formula	method	remark	result
amorphous Si-Al-Y-Ta-O-N (cation ratio Si:Al:Y:Ta = 39:30:19:12, N/(N+O) = 0.2)	HSE06	a learned potential made the glass	theoretical gap with tail states 4.32 eV
amorphous Ta57Hf36Si7 oxide	r2SCAN	a learned potential made the glass	static dielectric constant 16.0
amorphous Si-Zr-O-N (cation ratio Si:Zr = 90:10, N/(N+O) = 0.9)	r2SCAN	a learned potential made the glass	static dielectric constant 10.1
amorphous InGaZnAlOx (In:Ga:Zn:Al = 50:35:9:6)	r2SCAN with HSE06's shift	a learned potential made the glass	refractive index at 633 nm 2.000
amorphous Si69Mg31 oxide	r2SCAN with HSE06's shift	a learned potential made the glass	theoretical Tauc gap 6.11 eV; refractive index at 633 nm 1.530
amorphous Y70Ba30 oxide	r2SCAN with HSE06's shift	a learned potential made the glass	theoretical Tauc gap 4.54 eV; refractive index at 633 nm 1.951
amorphous Ge–Se–S (49 at.% Ge, 11 at.% Se and 40 at.% S)	r2SCAN with HSE06's shift	a learned potential made the glass	refractive index at 1550 nm 3.391
amorphous (Zr0.54Hf0.46)O2	r2SCAN with HSE06's shift	a learned potential made the glass	theoretical Tauc gap 5.19 eV; refractive index at 633 nm 2.118